{"compound": "chalcopyrite MgSiP₂", "method": "r²SCAN", "Hill shear modulus [GPa]": 38.43, "E_Hill [GPa]": 99.37, "stiffness matrix element C11 [GPa]": 130.7, "stiffness matrix element C12 [GPa]": 54.82, "stiffness matrix element C13 [GPa]": 66.87, "stiffness matrix element C33 [GPa]": 89.99}
{"compound": "Ir2 Sc3 Zn1", "space_group": "P4/mmm", "method": "r²SCAN", "lattice parameter a [Å]": 3.204, "c [Å]": 10.03}
{"compound": "Cl1 S1 V1", "space_group": "C2/m", "method": "rVV10", "density of electronic states g(E) within roughly 0.2 eV on either side of the Fermi level [states/eV per atom]": 0.707, "Hill shear modulus [GPa]": 17.52, "E_Hill [GPa]": 45.88, "Poisson's ratio (Hill)": 0.309}
{"compound": "Mo2 N3 Ta1", "space_group": "P3̄1m", "system": "(101̄0) slab, 12.9 Å film", "method": "HSE", "remark": "doubtful: it includes the strain energy of another functional's geometry", "γ_surf [J/m^2]": 2.73}